{"compound": "(11-20) MgZnSSe surface", "space_group": "P3m1", "system": "d_slab = 4.0 Å", "method": "PBE", "conduction band minimum below the vacuum level [eV]": 3.3}
{"compound": "magnesium beryllium zinc sulfide (Mg2BeZn2S5)", "space_group": "R3m", "system": "point defect Sb_S (next to 1 Be and 3 Zn), 1/20 substitution", "method": "PBEsol", "remark": "doubtful: the moment doesn't fit the electron count, so bands are partly filled on this k-mesh", "total spin moment ms of the cell [Bohr magnetons]": 0.556, "largest on-site spin moment [Bohr magnetons]": 0.075}
{"compound": "Cd4ZnS3Se2", "space_group": "Cm", "system": "Cl substituting for S (site 1 of 3), 1 in 9", "method": "PBEsol", "remark": "doubtful", "total spin moment ms of the cell [Bohr magnetons]": 0.473, "largest on-site spin moment [Bohr magnetons]": 0.017}
{"compound": "(001) PdNiGeSi surface", "space_group": "P2_1", "system": "d_slab = 11.1 Å", "method": "PBEsol", "surface energy per unit area [J/m²]": 1.1}
{"compound": "HfGeZrTiO8", "space_group": "P2", "method": "PBE", "Voigt–Reuss–Hill shear modulus [GPa]": 48.70, "polycrystalline Young's modulus (Hill) [GPa]": 133.7, "maximum phonon frequency at Γ (simulation cell) [1/cm]": 794.5, "νH": 0.373, "longitudinal sound speed in the polycrystalline material [km s⁻¹]": 6.553, "polycrystalline shear wave velocity [km s⁻¹]": 2.952}
{"compound": "Mn-Pd-Ni compound MnPdNi6", "space_group": "P4/mmm", "system": "point defect Zn_Ni (next to 4 Mn and 8 Ni), 8.33% Zn-doped", "method": "PBEsol", "a [Å]": 3.574, "unit cell dimension c [Å]": 7.074, "average nearest-neighbor distance at the 12-coordinate dopant site [Å]": 2.504, "ΔV/V (per-atom volumes) [%]": 1.169}
{"compound": "In2AlP2As", "space_group": "P3m1", "method": "r2SCANh", "computed maximum gap around the Fermi energy [eV]": 1.638, "computed energy gap between occupied and unoccupied states [eV]": 1.638}
{"compound": "Au-Cu-Sn compound Au2CuSn", "space_group": "P4mm", "system": "(110) surface, d_slab = 5.0 Å", "method": "PBEsol", "electron work function [eV]": 4.8}
{"compound": "NiAsSe", "space_group": "P213", "system": "(001) surface, 5.9 Å film", "method": "PBE", "surface energy per unit area [J/m²]": 0.5}
{"compound": "indium gallium phosphide (In2GaP3)", "space_group": "Cmc2_1", "method": "PBE", "CBM effective mass [m_e]": 0.06}
{"compound": "tantalum niobium nitride (Ta4NbN5)", "space_group": "P-6m2", "method": "WC", "DOS within ~0.4 eV of EF [states/eV per atom]": 0.071}
{"compound": "marcasite-type RuSb2", "system": "point defect Co_Ru, 1/8 substitution", "method": "PBEsol", "substitutional energy [eV]": 0.3}
{"compound": "lead tin sulfide (PbSnS2)", "space_group": "Amm2", "method": "HSE06@PBE", "remark": "doubtful", "computed minimum direct band gap [eV]": 1.781}
{"compound": "BN", "space_group": "P-6m2", "system": "neutral point defect B_i, supercell of 48 atoms", "method": "LDA", "total spin moment ms of the cell [Bohr magnetons]": 1, "largest on-site spin moment [Bohr magnetons]": 0.317}
{"compound": "titanium chromium nitride (TiCrN2)", "space_group": "P4/mmm", "system": "point defect Mo_Cr, 25% Mo-doped", "method": "PBE", "DOS within ~0.4 eV of EF [states/eV per atom]": 0.468, "near-EF spin polarization [%]": 17.48, "total spin moment ms of the cell [Bohr magnetons]": 6.944, "largest on-site spin moment [Bohr magnetons]": 2.276}
{"compound": "tantalum germanide (TaGe2)", "space_group": "P6_222", "system": "(0001) surface, d_slab = 9.1 Å", "method": "PBE", "mean nearest-neighbour (NN) spacing [Å]": 2.615, "slab thickness between the outermost nuclei [Å]": 7.222, "minimum atomic pair distance r_min [Å]": 2.572}